Calculations on a N interstitial defect (N_i) in AlNi3 (Pm-3m, no. 221) (ground-state configuration, N adjacent to 6 Ni) with r²SCAN (remark: run without spin, though r2SCAN would give the crystal moments) yield a closest N-Ni contact of 1.83 Å and a d(N–nearest ideal Ni site) of 1.76 Å.